zinc oxide, Au_{Zn}, net spin 0 μB at charge +1 and 1 μB at charge 0
functional: r²SCAN
remark: one vibration describes it poorly; such values missed their lab check
effective vibrational quantum ħΩ at charge +1 along the generalized coordinate Q between charge states +1 and 0: 34 meV
effective vibrational quantum ħΩ at charge 0 along the generalized coordinate Q between charge states +1 and 0: 40 meV